DFT results

[LDA on r2SCAN+rVV10 geometries] slab model of the orthorhombic Pca21 ZrO2 (001) surface (free-standing, 6 cation layers), polar axis c, 1×2 cell, with 2 × (OH⁻ added on the positive face and H⁺ added on the negative face), doped with 2 Gd for Zr and 1 O vacancy per 53 Å² cell, dopants in the outermost cation layer at the polarization's negative face (remark: not checked against measurements; includes a lasting rearrangement of the host; sensitive to the arrangement of H): vacuum-level step change ΔΔE_vac (doped minus undoped, positive minus negative side of the polarisation) = -0.83 eV
[r²SCAN] BN (F-43m), B-site C next to N-site O, charge +1, C3v symmetry, atom: the defect's C, with 3 N as neighbours: Einstein frequency along the stiffest axis (all other atoms fixed) = 1021 1/cm, second-highest vibrational wavenumber from the single-atom partial Hessian (all other atoms frozen) = 1013 1/cm, single-atom vibrational frequency in the softest direction with all other atoms frozen = 643 1/cm
[r2SCAN+rVV10] Ge(100)-(2×1) surface with one SH and one H per dimer (all SH on the same side of the dimer row), etch step (*Ge)2(*GeH)Ge(SH) + HF(g) → (*Ge)2(*GeH)GeF + H2S(g) (HF replacing SH), at the Ge that starts bonded to S at 2.27, Ge at 2.45, Ge at 2.46 and Ge at 2.51 Å, whose 2.27 Å bond breaks, 1.28 nm² cell (remark: its k-points omit Γ, so the gap may be too wide): calculated electronic gap of the starting thin slab model, counting surface states = 1.37 eV, calculated thin-slab energy gap at the reaction saddle point, taking surface states into account = 1.29 eV, calculated band gap E_g of the thin slab after reaction (surface states included, any gas-phase product removed) = 1.39 eV
[DD-PBE0 on HSE06 geometries] ferroelectric orthorhombic HfO2, O-site F next to Hf-site Ti, charge +2, spin 1/2, on the O site with 3 Hf at a mean 2.10 Å, about C1 symmetry, nucleus: Hf with 7 O at 2.11 to 2.22 Å, 2.16 Å from the atom with the most spin (remark: hardly checked against measurements for such a metal; the electron may be partly the host's own; the isotropic part lacks core polarization): Hf-177 isotropic HFCC = -14.7 MHz, ¹⁷⁷Hf anisotropic hyperfine parameter b (A∥ = a + 2b) = -0.52 MHz
[HSE06] an O vacancy with added Cl near the interface of monoclinic HfO2(001) on amorphous SiO2, 0.7 Å into the monoclinic HfO2 from interface 1 (remark: one site in one model; this method missed its lab check): ε(0/-1) − E_VBM (monoclinic HfO2) = 5.41 eV
[r2SCAN+rVV10] tetragonal P42/nmc Hf0.5Zr0.5O2 with Al and P substituting 3.12% and 3.12% of the cations, respectively, stress-free, one quasi-random Hf15Zr15AlPO64 cell (remark: the tetragonal cell is distorted, and is tetragonal only on average): effective coordination number around Al = 4.8, average bond distance of Al to its bonded neighbors = 1.892 Å, effective coordination number around Hf = 6.3, average bond distance of Hf to its bonded neighbors = 2.122 Å, effective coordination number around Zr = 6.6, average bond distance of Zr to its bonded neighbors = 2.141 Å
[harmonic transition-state theory on r2SCAN+rVV10//rev-vdW-DF2] reaction Ir(MeCp)(cod)* → Ir(MeCp)* + cod* on Ir(100), cod: 1,5-cyclooctadiene (remark: the same calculation in rev-vdW-DF2 missed its lab check on barriers; the path may rise further; only an estimate, as no saddle converged): log10 k_f(200 °C) in s⁻¹ = -1.3, log10 k_f(300 °C) in s⁻¹ = 1.3, log10 k_f(400 °C) in s⁻¹ = 3.1, log10 of the backward rate constant in site⁻¹ s⁻¹ at 300 °C and unit coverages = -32.9, log10 of the reactive sticking coefficient at 300 °C = 0.0
[r2SCAN+rVV10//rev-vdW-DF2] the reaction Si3H8* → SiH3SiH2* + SiH3* on Si-terminated tetragonal MoSi2(112) precovered with 6.5 Br per nm², 1.24 nm² cell (remark: the same calculation in rev-vdW-DF2 missed its lab check on clean surfaces' barriers; the surface itself rearranges; the layer has a lower arrangement that the search missed; the barrier may be too high, as the path starts above the reactants' lowest state; the layer rearranges into a higher form than its reference, and a lower one may exist): E_TS − E_IS, with the adsorbed reactant as initial state = 1.82 eV
[r2SCAN on r2SCAN+rVV10 geometries] non-crystalline ZrSiO4, reaction Zr-O + NH3 → Zr-NH2 + H-O of one molecule with one Zr-O bond, at one 2.19 Å bond picked as typical, with the attacked Zr bonded to 7 O, and the leaving O to 1 Si and 2 Zr at angles of 102° and 105° to the bond (remark: barely checked against measurements; a learned potential made the glass; other bonds change too; probably about 0.2 eV too low, to judge by coupled cluster on molecules; the search is unsure in glasses with a metal; leaves out any barrier to the bond's final parting; includes a lasting rearrangement of the glass): ΔE‡ (relative to the separated gas molecule and glass) = 2.12 eV
[r2SCAN on r2SCAN+rVV10 geometries] β-Si3N4(0001) (6.0 NH2/nm², 6.0 NH/nm²), Hf atom (in Cl5H5HfN3Si2; bonded to 3 N, and to 4 N of the surface) of the adsorbed product of the step Hf-N-H* + Si2Cl6 → Hf-N-Si(SiCl3)Cl2* + HCl (earlier: HfCl4 binds at N-H and loses Cl as HCl, then NH3 replaces the grafted group's Cl with NH2, releasing HCl (three times); SiCl3 = trichlorosilyl), coverage 0.67 per nm² (remark: the product may have lower forms): initial-state Bader charge of Hf (no core hole) = 2.49 e, Bader charge of Hf with the core hole (hole charge included) = 2.52 e, Bader electrons gained by the adsorbate upon core-hole creation (overestimates the charge transfer) = 0.49
[ωB97M-V/SMD//B3LYP-D4 with no outer waters] aqueous conversion of [Ga(C7H6N2)(OH)(H2O)4]²⁺ (octahedral, singlet, ligand bound by 1 ring N, protonated at ring N) to [Ga(C7H6N2)(OH)(H2O)3]²⁺ (trigonal bipyramidal, singlet, ligand bound by 1 ring N, protonated at ring N), balanced by liquid water; ligand, in any protonation state: benzimidazole (remark: not checked against measurements): ΔG° at 25 °C = 10.4 kJ/mol
[PBEsol on HSE06 geometries] β-Ga2O3 (C2/m), O-site N next to Ga-site Sn, charge +1, spin 1/2, on the Ga site with 6 O at a mean 2.00 Å and the O site with 3 Ga at a mean 1.87 Å, about Cs symmetry, nucleus: Sn with 5 O at 2.03 to 2.11 Å and 1 N at 2.05 Å, part of the defect, 2.05 Å from the atom with the most spin: integrated spin magnetization in the atom's Voronoi volume = -0.002 electrons
[r2SCAN+rVV10] ZnF2(110), ligand transfer F* + AlCl(CH3)2 → Cl* + AlF(CH3)2, which hands Cl to a top Zn atom (originally bonded to 5 F; already with 1 Cl in place of as many F), 1.65 nm² cell (remark: not checked against measurements): ΔE_rxn (separated reactants → separated products, lowest-energy surface configuration found) = -0.52 eV
[DD-PBE0 on HSE06 geometries] monoclinic ZrO2 (P2_1/c), Zr-site Sr next to an O monovacancy, charge +1, spin 1/2, on the O site with 3 Zr at a mean 2.09 Å, about C1 symmetry, nucleus: Zr with 7 O at 2.02 to 2.38 Å, 2.34 Å from the atom with the most spin (remark: this charge is never the stable one; the isotropic part is numerically unsure by about 3 MHz; the isotropic part lacks core polarization): isotropic ⁹¹Zr HFCC = 11.4 MHz
[B2GP-PLYP-D3(BJ)//ωB97X-D3(BJ)] the gas-phase dissociative electron attachment e⁻ + Pt(OH)(acac) → Pt(OH)⁻ + acac, acac: acetylacetonato (remark: not checked against measurements): thermodynamic threshold (T = 0 K) = 1.67 eV
[r2SCAN ΔSCF on r2SCAN+rVV10 geometries] fluorinated wurtzite-phase ZnO(10-10) carrying 11.9 F/nm², surface Zn atom (bonded to 2 F and O, and to Cl of the adsorbate; 1.2 Å below the adsorbate-free surface's top heavy atom) beside reacted ZrCl4 (split into Cl3F2Zr (with F2 from the slab, on O and Zn) and Cl (on Zn)), coverage 0.75 per nm² (remark: its lab check passed, but had no case like this; the surface is metastable, as it has a lower form; other products may be lower): Zn 2p3/2 chemical shift referenced to the substrate's own Zn 2p3/2 line = 0.80 eV, Zn 2p3/2 BE shift from the substrate line (initial-state part only) = 0.10 eV, final-state relaxation term in BE(Zn 2p3/2) − BE(substrate Zn 2p3/2) = 0.70 eV
[harmonic transition-state theory on r2SCAN+rVV10//rev-vdW-DF2] reaction Rh(cod)(Cp)* → Rh(cyclo[CCHCHCHCH])(cod)* + H* on Rh(211) precovered with 7.3 CO per nm², 1.78 nm² cell, cod: 1,5-cyclooctadiene (remark: the same calculation in rev-vdW-DF2 missed its lab check on clean surfaces' barriers; the slab's lower magnetic state isn't used; may be too fast, as any rise to the separated fragments isn't counted): log10 of the reactive sticking coefficient at 300 °C, neglecting site blocking by the layer = 0.0
[DD-PBE0 on HSE06 geometries] InGaZnO4 (P2/m), Ga-site Sn next to a Zn antisite on the Ga site, Ga and Zn ordered in rows, charge +1, spin 1/2, about C1 symmetry, nucleus: Ga with 5 O at 1.85 to 2.15 Å, 1.94 Å from the atom with the most spin (remark: the isotropic part lacks core polarization): A_iso(⁶⁹Ga) = -70.2 MHz, dipolar hyperfine coupling T(⁶⁹Ga) (A∥ = A_iso + 2T) = -0.97 MHz
[HSE06] near-interface hydrogen interstitial in Al2O3/4H-SiC(0001), 3.8 Å into the amorphous Al2O3 from interface 2, the C face, (000-1), of 4H-SiC against Al2O3, bonded to 2 O at charge +1, bonded to 1 O at charge -1, Fermi level at the VBM of 4H-SiC, against H2 molecules (remark: one site in one model; involves a charge that breaks a bond of the interface's own; the H stays a proton, with its electrons on the stack's own atoms; not checked against measurements): defect formation energy in charge state -1 = 0.43 eV
[HSE06] V_P near the interface of pseudomorphic In0.5Ga0.5P on GaAs(001), 3.5 Å into the In0.5Ga0.5P from interface 1, at a site bonded to 2 Ga + 2 In (remark: one site in one model; one charge is only metastable; includes a wider rearrangement of the stack; this method missed its lab check): E(-1/-2) − E_V, with E_V of GaAs = 1.37 eV, energy from the -1/-2 defect transition level up to the GaAs CBM = -0.12 eV, E(-1/-2) − E_V, with E_V of In0.5Ga0.5P = 1.73 eV, energy from the -1/-2 defect transition level up to the In0.5Ga0.5P CBM = 0.03 eV
[r²SCAN] W2C (P-31m), dissolved La, rich limits set by the pure elements or spontaneous vacancies, ignoring other compounds (remark: this method missed its lab check): activation energy for W-vacancy-mediated diffusion at equilibrium under W-rich conditions, referenced to the most stable site = 3.39 eV, activation energy for W-vacancy-mediated diffusion at equilibrium under C-rich conditions, referenced to the most stable site = 3.35 eV
[PBEsol ΔSCF on r2SCAN geometries] cubic Y2O3, Y-site Bi, charge +2, on the Y site with 6 O at 2.28 Å, atom: Y with 6 O at 2.21 to 2.42 Å, 3.6 Å from the defect (remark: such values missed their lab check, which had only other elements): Y 3d core-level shift relative to the same site in the perfect crystal = 0.64 eV, Y 3d binding energy minus its site-averaged value in the defect-free lattice = 0.62 eV
[r²SCAN] HfZrO4 (Pc), N on O's site next to Sc on Hf's site, polar orthorhombic phase, Hf and Zr in alternate (001) planes, charge +2, at a 3-fold site of O, C1 symmetry, local vibrational mode: the only one (remark: its lab check passed, but had no case like this): harmonic frequency = 932 1/cm, harmonic wavenumber after ¹⁴N → ¹⁵N isotopic substitution at the defect N atom = 912 1/cm
[r2SCAN on HSE06 geometries] GaP, Ga-site Zn next to a P monovacancy, charge +1, spin 1/2, about C3v symmetry, nucleus: Ga with 4 P at 2.36 to 2.39 Å, 3.7 Å from the atom with the most spin, mean of 3 alike (remark: this charge is never the stable one; the isotropic part lacks core polarization; in a test radical the isotropic part was over 25% off the all-electron value): A_iso(⁶⁹Ga) = 22.1 MHz, dipolar hyperfine coupling T(⁶⁹Ga) (A∥ = A_iso + 2T) = 2.19 MHz
[ωB97X-D3(BJ)] gas-phase oxidative addition Ir(C2H4)Cp + N2H4 → Ir(C2H4)(NH2)2Cp: Hirshfeld atomic charge q(Ir) in the product = 0.31 e
[rev-vdW-DF2//r2SCAN+rVV10] HBr on AlN(0001) with 75% of top Al sites capped by OH and 25% by H2O, coverage 1.00 per nm², intact (remark: not checked against measurements; the slab has an unscreened polarization field; the surface is metastable, as it has a lower form; at best metastable, as a reacted form is lower in r2SCAN+rVV10): adsorption energy E_ads (negative = exothermic) = -0.21 eV
[harmonic transition-state theory on RPBE//rev-vdW-DF2] reaction Ni(Me-amd)* → Ni* + Me-amd* on Al-terminated Ni2Al3(10-11), Me-amd: N,N'-dimethylacetamidinate: log10 k_f(200 °C) in s⁻¹ = 7.0, log10 k_f(300 °C) in s⁻¹ = 7.9, log10 k_f(400 °C) in s⁻¹ = 8.6, log10 of the backward rate constant in site⁻¹ s⁻¹ at 300 °C and unit coverages = 4.3
[r2SCAN+rVV10] amorphous HfOF2, reaction Hf(TMEDA)* + 4 F* → Hf vacancy + HfF4(TMEDA)(g) (TMEDA = tetramethylethylenediamine) at a top Hf atom (originally bonded to 6 F), 1.39 nm² cell (remark: not checked against measurements; one site of one small amorphous model): desorption energy of the etching product = 2.99 eV
[HSE06] polar Pca2₁ Hf0.5Zr0.5O2 with cation-site Sc and anion-site H fractions of 3.12% and 1.56% respectively, stress-free, one quasi-random Zr16Hf15ScO63H cell, single domain, axis 1 the long one and 3 along the polarization as counted from fluorite (remark: not checked against measurements): elastic modulus C11 = 366 GPa, elastic modulus C22 = 407 GPa, elastic modulus C33 = 403 GPa, elastic modulus C23 = 131 GPa, elastic modulus C13 = 104 GPa, elastic modulus C12 = 139 GPa
[PBE0-D3(BJ)/SMD//B3LYP-D4] the aqueous cleavage of the Ta-O bond of TaO(OH)2-OTaO(OH)2 (a cluster model of Ta2O5) by HF, 2 further explicit waters, etchant at 1 mol/L, an alternative to the lowest path found, a path on which the metal first binds the new group (remark: this method missed its lab check; the metal has fewer neighbors than in many solids, so may react far more easily than its film; the metal may hold too few waters; ωB97M-V's barriers on metals are below measured ones; forms with a further bridge, which can be much lower, were left out): ΔG‡(25 °C, largest rise from reactants or any earlier minimum) = 61.3 kJ/mol
[RPBE on r2SCAN+rVV10 geometries] one Cd atom on free-standing monolayer 1H-WS2 with two neighbouring empty S columns (remark: not checked against measurements): penetration barrier through the sheet from the landing site = 3.48 eV
[HSE06] near-interface C dangling bond with three Si back-bonds at SiO2 on both polar faces of 4H-SiC, in model 3, 0.8 Å into the 4H-SiC from interface 2, the C face, (000-1), of 4H-SiC against SiO2, total charge +1, reaction: C-H + H in a bond of the channel → bare C + H2 (remark: one path at one site in one model; the bonds that change differ from those named; this method missed its lab check): initial-state energy relative to the neutral DB, H2 gas and a hole at the 4H-SiC valence-band edge = -1.91 eV, saddle-point energy relative to the isolated neutral dangling bond, a gas-phase H2 molecule and a hole at the top of the 4H-SiC valence band = 0.54 eV, energy of final state w.r.t. neutral dangling bond + gas-phase H2 + hole at the valence band top of 4H-SiC = 0.31 eV